Calculated properties

hybrid DFT (HSE06) predicts that a Si vacancy near the SiO2/Si0.75Ge0.25(001) interface (Si0.75Ge0.25 strained to Si) (2.2 angstroms inside the Si0.75Ge0.25 from interface 1, at a site with 1 Ge and 3 Si bonds) (remark: one site in one model; one charge is only metastable; includes a wider rearrangement of the stack; the carrier is trapped on other atoms nearby; its rebonding leaves an atom further out short of a bond; not converged with the cell's size; this method missed its lab check) has a thermodynamic charge transition level ε(-1/-2) referenced to the Si0.75Ge0.25 valence band maximum of 1.02 eV, an E_C − E_t (-1/-2, Si0.75Ge0.25) of -0.10 eV, an ε(-1/-2) − E_VBM, a-SiO2 of 4.76 eV and an E_CBM(a-SiO2) − ε(-1/-2) of 2.71 eV.